{"compound": "In-Sn compound InSn3", "space_group": "#225", "method": "PW91", "remark": "doubtful", "mean Fermi velocity [10⁵ m/s]": 10.71}
{"compound": "PbSiCSn", "space_group": "#156", "method": "RPBE", "remark": "doubtful", "mean Fermi velocity [10⁵ m/s]": 7.224}
{"compound": "B2 PdCu", "system": "6 GPa", "method": "revPBE", "mean Fermi velocity [10⁵ m/s]": 3.888}
{"compound": "niobium monocarbide (NbC)", "space_group": "#194", "system": "constrained to the NbN lattice", "method": "MS2", "remark": "doubtful", "mean Fermi velocity [10⁵ m/s]": 4.295}
{"compound": "Co-Al compound CoAl3", "space_group": "#221", "system": "ε_[111] = -1.5%, uniaxial", "method": "GGA-PBE", "remark": "doubtful", "mean Fermi velocity [10⁵ m/s]": 5.504}
{"compound": "L12 PdCu3", "system": "(001)-plane biaxial strain: +1%", "method": "GGA-PBEsol", "remark": "doubtful", "mean Fermi velocity [10⁵ m/s]": 6.961}
{"compound": "Ag-Co-Al compound Ag2CoAl", "space_group": "#156", "system": "2.5 GPa", "method": "BLYP", "remark": "doubtful", "mean Fermi velocity [10⁵ m/s]": 4.007}
{"compound": "Rh-Cu compound RhCu", "space_group": "#187", "system": "(0001)-plane biaxial strain: -2%", "method": "GGA-PBEsol", "mean Fermi velocity [10⁵ m/s]": 2.809, "largest spin moment on one atom [μB]": 0.000, "energy relative to the unstrained cell [meV/atom]": 15.17, "mean in-plane stress, positive in tension [GPa]": -10.24}
{"compound": "indium(III) antimonide (InSb)", "space_group": "#59", "system": "ε_[010] = -3%, uniaxial", "method": "GGA-PBE", "remark": "doubtful", "mean Fermi velocity [10⁵ m/s]": 10.77, "energy relative to the unstrained cell [meV/atom]": 0.671}
{"compound": "Co-Ag-Zn compound CoAgZn2", "space_group": "#123", "system": "(001)-plane biaxial strain: +1%", "method": "PW91", "mean Fermi velocity [10⁵ m/s]": 4.985}
{"compound": "LiTl", "space_group": "Fd-3m", "system": "on the lattice of LiCd", "method": "AM05", "remark": "doubtful", "mean Fermi velocity [10⁵ m/s]": 7.917}
{"compound": "L12 trinickel silicide", "system": "2.5 GPa", "method": "GGA-PBEsol", "mean Fermi velocity [10⁵ m/s]": 1.689, "Drude plasma energy (mean over directions) [eV]": 1.857, "resistivity times mean free path, ρλ (mean over directions) [10⁻¹⁶ Ω m²]": 24.22}
{"compound": "Ti-Co-Hg compound TiCo2Hg", "space_group": "#225", "method": "r²SCAN", "mean Fermi velocity [10⁵ m/s]": 2.830}
{"compound": "Al-Cu compound AlCu3", "space_group": "#25", "method": "RPBE", "remark": "doubtful", "mean Fermi velocity [10⁵ m/s]": 9.240}
{"compound": "delta-WN", "space_group": "P-6m2", "system": "+3% biaxial strain in the (0001) plane", "method": "GGA-PBE", "mean Fermi velocity [10⁵ m/s]": 6.732, "energy relative to the unstrained cell [meV/atom]": 32.16, "mean in-plane stress, positive in tension [GPa]": 17.15}
{"compound": "Ag-Cu-Sn compound AgCu2Sn", "space_group": "#225", "system": "(111)-plane biaxial strain: +4.5%", "method": "GGA-PBE", "remark": "doubtful", "mean Fermi velocity [10⁵ m/s]": 10.42}
{"compound": "Nb-Ag compound NbAg", "space_group": "#194", "system": "constrained to the NbCu lattice", "method": "LDA", "mean Fermi velocity [10⁵ m/s]": 3.001}
{"compound": "Co-Cu-In compound CoCu2In", "space_group": "#123", "method": "revTPSS", "mean Fermi velocity [10⁵ m/s]": 3.403}
{"compound": "Pt-Mn compound PtMn3", "space_group": "#221", "method": "r2SCAN+rVV10", "remark": "not the ground state; doubtful", "mean Fermi velocity [10⁵ m/s]": 3.236}
{"compound": "δ′-NbN", "space_group": "P63/mmc", "method": "LDA", "remark": "doubtful", "mean Fermi velocity [10⁵ m/s]": 4.506}
{"compound": "tin antimonide (SnSb)", "space_group": "#123", "system": "ε_[110] = +0.75%, uniaxial", "method": "GGA-PBE", "remark": "doubtful", "mean Fermi velocity [10⁵ m/s]": 11.38}
{"compound": "europium(II) sulfide (EuS)", "space_group": "#225", "method": "LDA", "mean Fermi velocity [10⁵ m/s]": 1.574, "largest spin moment on one atom [μB]": 6.683}
{"compound": "D022 vanadium trialuminide", "method": "GGA-PBE", "mean Fermi velocity [10⁵ m/s]": 2.134}
{"compound": "indium bismuthide (InBi)", "space_group": "#129", "method": "LDA", "remark": "doubtful", "mean Fermi velocity [10⁵ m/s]": 6.422}